Computed values

With DFT-r2SCAN, we obtain for the Zn 2p photoelectron line of α-Zn₂V₂O₇ (reference: zinc, in space group 194) an EB referred to the valence-band maximum (VBM) of 1019.38 eV, a core-electron binding energy shift (ΔCEBE) of -2.42 eV, an initial-state contribution to the core-level shift of -4.32 eV and a screening contribution to the core-level shift of 1.89 eV.
With DFT-r2SCAN, we obtain for Mg₆SeS₅ in #12 a frequency of the most intense Raman mode of 250 cm⁻¹, an area percentage of the strongest Raman peak of 41, an absolute Raman efficiency of the dominant peak of 6.9 ×10⁻⁹ per cm per sr, a spectrally integrated Raman efficiency (all bands) of 17 ×10⁻⁹ per cm per sr and a Tr(ε∞)/3 of 5.04.